an isolated pair of neutral N and S atoms, lowest electronic state found, relative to the separate atoms / scalar-relativistic MP2 (remark: not checked against measurements) / interaction energy (0.8 Å apart): 66.94 eV / interaction energy (0.9 Å apart): 34.82 eV / interaction energy (1 Å apart): 15.96 eV / interaction energy (1.1 Å apart): 5.263 eV / interaction energy (1.2 Å apart): -0.546 eV / interaction energy (1.3 Å apart): -3.449 eV
pair of neutral Ni and Pb atoms in vacuum, lowest-energy state found, with respect to the isolated atoms / scalar-relativistic MP2 (remark: not checked against measurements; lacks spin-orbit coupling, which matters here; far from CCSD(T), as second order isn't enough) / interaction energy (1.5 Å apart): 16.39 eV / interaction energy (1.6 Å apart): 8.253 eV / interaction energy (1.8 Å apart): -0.402 eV / interaction energy (2 Å apart): -3.814 eV
pair of neutral Sc and Ta atoms in vacuum, lowest-energy state found, with respect to the isolated atoms / scalar-relativistic CCSD(T) (remark: not checked against measurements; lacks spin-orbit coupling, which matters here) / interaction energy (1 Å apart): 134.9 eV / interaction energy (1.1 Å apart): 84.90 eV / interaction energy (1.2 Å apart): 53.97 eV / interaction energy (1.3 Å apart): 33.57 eV / interaction energy (1.4 Å apart): 20.25 eV / interaction energy (1.5 Å apart): 11.71 eV
pair of neutral Li and Pb atoms in vacuum, lowest-energy state found, with respect to the isolated atoms / scalar-relativistic LDA (remark: not checked against measurements) / interaction energy (0.4 Å apart): 794.1 eV / interaction energy (0.45 Å apart): 575.2 eV / interaction energy (0.5 Å apart): 427.1 eV / interaction energy (0.6 Å apart): 250.4 eV
pair of neutral Ne and K atoms in vacuum, lowest-energy state found, with respect to the isolated atoms / scalar-relativistic MP2 (remark: not checked against measurements) / interaction energy (0.4 Å apart): 913.1 eV / interaction energy (0.45 Å apart): 691.3 eV / interaction energy (0.5 Å apart): 517.2 eV / interaction energy (0.6 Å apart): 288.4 eV / interaction energy (0.7 Å apart): 169.2 eV / interaction energy (0.8 Å apart): 105.7 eV
pair of neutral P and La atoms in vacuum, lowest-energy state found, with respect to the isolated atoms / scalar-relativistic MP2 (remark: not checked against measurements) / interaction energy (2 Å apart): -1.933 eV / interaction energy (2.2 Å apart): -3.643 eV
pair of neutral Hf and Pb atoms in vacuum, lowest-energy state found, with respect to the isolated atoms / scalar-relativistic Hartree-Fock (remark: not checked against measurements; lacks spin-orbit coupling, which matters here) / interaction energy (1.2 Å apart): 145.9 eV / interaction energy (1.3 Å apart): 98.25 eV / interaction energy (1.4 Å apart): 66.94 eV / interaction energy (1.5 Å apart): 45.80 eV / interaction energy (1.6 Å apart): 31.50 eV / interaction energy (1.8 Å apart): 14.89 eV
pair of neutral Si and Rh atoms in vacuum, lowest-energy state found, with respect to the isolated atoms / scalar-relativistic MP2 (remark: not checked against measurements; far from CCSD(T), as second order isn't enough) / interaction energy (2 Å apart): -6.012 eV
pair of neutral Na and Cd atoms in vacuum, lowest-energy state found, with respect to the isolated atoms / scalar-relativistic PBE0 (remark: not checked against measurements) / interaction energy (0.2 Å apart): 9629.7 eV / interaction energy (0.25 Å apart): 5916.6 eV / interaction energy (0.3 Å apart): 3888.6 eV / interaction energy (0.35 Å apart): 2707.3 eV / interaction energy (0.4 Å apart): 1945.9 eV / interaction energy (0.45 Å apart): 1408.6 eV
pair of neutral Ar and Zn atoms in vacuum, lowest-energy state found, with respect to the isolated atoms / scalar-relativistic ωB97M-V (remark: not checked against measurements) / interaction energy (0.2 Å apart): 10134.7 eV / interaction energy (0.25 Å apart): 6265.1 eV / interaction energy (0.3 Å apart): 4032.3 eV / interaction energy (0.35 Å apart): 2720.0 eV / interaction energy (0.4 Å apart): 1920.7 eV / interaction energy (0.45 Å apart): 1407.1 eV
an isolated pair of neutral S and Kr atoms, lowest electronic state found, relative to the separate atoms / scalar-relativistic r2SCAN (remark: not checked against measurements) / interaction energy (0.2 Å apart): 10713.3 eV / interaction energy (0.25 Å apart): 6581.4 eV / interaction energy (0.3 Å apart): 4278.7 eV / interaction energy (0.35 Å apart): 2937.0 eV / interaction energy (0.4 Å apart): 2113.4 eV / interaction energy (0.45 Å apart): 1564.7 eV
pair of neutral As and Sb atoms in vacuum, lowest-energy state found, with respect to the isolated atoms / scalar-relativistic ωB97M-V (remark: not checked against measurements) / interaction energy (0.7 Å apart): 821.2 eV / interaction energy (0.8 Å apart): 501.9 eV / interaction energy (0.9 Å apart): 306.3 eV / interaction energy (1 Å apart): 189.8 eV / interaction energy (1.1 Å apart): 120.4 eV / interaction energy (1.2 Å apart): 77.73 eV
homonuclear pair of neutral potassium atoms in isolation, lowest-energy state found, with respect to the isolated atoms / scalar-relativistic r2SCAN (remark: not checked against measurements) / interaction energy (1.1 Å apart): 69.44 eV / interaction energy (1.2 Å apart): 50.61 eV / interaction energy (1.3 Å apart): 36.76 eV / interaction energy (1.4 Å apart): 26.85 eV / interaction energy (1.5 Å apart): 19.59 eV / interaction energy (1.6 Å apart): 14.23 eV
pair of neutral Pd and Te atoms in vacuum, lowest-energy state found, with respect to the isolated atoms / scalar-relativistic r2SCAN (remark: not checked against measurements) / interaction energy (1.4 Å apart): 43.50 eV / interaction energy (1.5 Å apart): 26.51 eV / interaction energy (1.6 Å apart): 15.55 eV / interaction energy (1.8 Å apart): 3.882 eV / interaction energy (2 Å apart): -0.849 eV / interaction energy (2.2 Å apart): -2.517 eV
pair of neutral La and Os atoms in vacuum, lowest-energy state found, with respect to the isolated atoms / scalar-relativistic MP2 (remark: not checked against measurements; lacks spin-orbit coupling, which matters here; far from CCSD(T), as second order isn't enough) / interaction energy (1.5 Å apart): 20.91 eV / interaction energy (1.6 Å apart): 8.953 eV / interaction energy (1.8 Å apart): -3.007 eV / interaction energy (2 Å apart): -6.775 eV
pair of neutral Al and Re atoms in vacuum, lowest-energy state found, with respect to the isolated atoms / scalar-relativistic PBE0 (remark: not checked against measurements; lacks spin-orbit coupling, which matters here) / interaction energy (1.5 Å apart): 12.58 eV / interaction energy (1.6 Å apart): 7.605 eV / interaction energy (1.8 Å apart): 1.942 eV / interaction energy (2 Å apart): -0.494 eV / interaction energy (2.2 Å apart): -1.280 eV